Calculated properties

formula  system  theory  remark  result
single N2 molecule in an interstitial position in amorphous InGaZnO4  at a void-edge site hosting molecular N2 at q = 0, neither N coordinated to a metal, E_F = E_C, N2 gas reference  HISS  a learned potential made the glass; not checked against measurements; without dispersion; one site in one model  formation energy at charge 0 0.78 eV
Si adatom on Ru(0001) precovered with 11.8 F atoms per nm²  lateral cell area: 1.02 nm²  rev-vdW-DF2  this method missed its lab check on clean surfaces  E_f (vs. SiH4(g), H2(g)) -0.27 eV; change in adsorption energy relative to the clean surface (positive = weaker binding) 0.99 eV
c-CH(O)CHCHCHCHCH/Mo(321)  -  rev-vdW-DF2  this method missed its lab check  ΔE_f (vs. H2O(g), CH4(g), H2(g)) 3.64 eV
near-interfacial nitrogen vacancy in the Si2N2O/Si(001) system  2.6 Å deep in amorphous Si2N2O measured from interface 2, site bonded to 3 Si atoms, Fermi level at the VBM of Si, N2 molecules as reservoir  DFT-HSE06  one site in one model; the defect moves or rebonds away from this site; a lower state of another sort isn't counted; not checked against measurements  formation energy of the defect with charge q = 0 3.46 eV; formation energy of the defect with charge q = -1 4.86 eV
CoCp adsorbed on Si-terminated CoSi2(111) precovered with 16.1 Si per nm²  lateral cell area: 1.12 nm²  rev-vdW-DF2  this method missed its lab check on clean surfaces  formation energy E_f with respect to solid cobalt and gaseous CH4 and H2 4.45 eV; change in adsorption energy relative to the clean surface (positive = weaker binding) 0.39 eV
RhCl(CO)(ads) on Cl-precovered Rh(111) with an Cl areal density of 3.0 × 10^14 cm⁻²  lateral cell area: 1.01 nm²  RPBE//rev-vdW-DF2  the same calculation in rev-vdW-DF2 missed its lab check on clean surfaces  formation energy relative to Rh(s), CH4(g), H2O(g), HCl(g) and H2(g) 1.27 eV; change in adsorption energy relative to the clean surface (positive = weaker binding) 0.15 eV
Ta(CH3C(CH2)(CH3)N)(N(CH3)2)3 adsorbed on N-terminated ε-TaN(10-11)  -  r2SCAN+rVV10//rev-vdW-DF2  the same calculation in rev-vdW-DF2 missed its lab check  formation energy w.r.t. Ta(s) + CH4(g) + NH3(g) + H2(g) 4.51 eV
SiHF2* on Ir(211)  -  optB88-vdW//rev-vdW-DF2  the same calculation in rev-vdW-DF2 missed its lab check  ΔE_f (vs. HF(g), SiH4(g), H2(g)) -4.00 eV
Cl occupying the oxygen site in amorphous 3:2:1 In-Ga-Zn oxide  original O coordination: 1 Ga at 1.88 Å, 1 Zn at 1.98 Å, 2 In at 2.36 and 2.58 Å, electron chemical potential at the CBM, referred to half a molecule each of Cl2 and O2  HSE06 (relaxed in HSE06)  a learned potential made the glass; not checked against measurements; one site in one model  formation energy at charge +1 1.32 eV
Mo/N-terminated β-Mo2N(001) with adsorbed Mo(HCl)(NH2)  -  rev-vdW-DF2  this method missed its lab check; some starts fell apart, so it may be short-lived  formation energy w.r.t. Mo(s) + HCl(g) + NH3(g) + H2(g) 0.03 eV
CH3C(O)N* on Ni(111)  -  optB88-vdW//rev-vdW-DF2  the same calculation in rev-vdW-DF2 missed its lab check  formation energy relative to CH4(g), NH3(g), H2O(g) and H2(g) 1.82 eV
cyclo[C(CH2CH3)(Si)CHCHCHCH] adsorbed on Ni-terminated δ-Ni2Si(100) (axes b < a < c)  -  rev-vdW-DF2  this method missed its lab check  ΔE_f (vs. CH4(g), SiH4(g), H2(g)) 4.62 eV
F occupying the oxygen site in amorphous 2:1:2 In-Ga-Zn oxide  O site with Ga–O = 1.90 Å and Zn–O = 2.05, 2.05, 2.05 Å before defect formation, E_F = E_CBM, chemical potentials from ½F2 and ½O2  HSE06 (relaxed in HSE06)  a learned potential made the glass; not checked against measurements; one site in one model; includes a lasting rearrangement of the glass  formation energy at charge -1 1.17 eV
interstitial oxygen in amorphous indium gallium zinc oxide (In:Ga:Zn = 1:4:1)  at a site where it rests at charge 0 as a peroxide ion, with O bonded to Ga at 1.91 Å, Zn at 1.94 Å, and O bonded to Ga at 1.86 Å, In at 2.26 Å, Fermi level at the conduction band minimum, against ½O2  HSE06 (relaxed in HSE06)  a learned potential made the glass; not checked against measurements, and a related check on crystals missed; one site in one model; includes a lasting rearrangement of the glass  formation energy at charge 0 1.00 eV
CHCHCCC adsorbate on the Ni/Si-terminated NiSi(111) facet  -  RPBE//rev-vdW-DF2  the same calculation in rev-vdW-DF2 missed its lab check  E_f (vs. CH4(g), H2(g)) 8.53 eV
O vacancy near the interface of HfO2 on SiO2 on Si(001)  1.6 Å into the amorphous HfO2 from interface 2, the first interface of SiO2 with HfO2, at a site bonded to 3 Hf, Fermi level at the VBM of Si, against O2 molecules  DFT-HSE06  one site in one model; the defect moves or rebonds away from this site; not checked against measurements  formation energy of the defect with charge q = 0 5.43 eV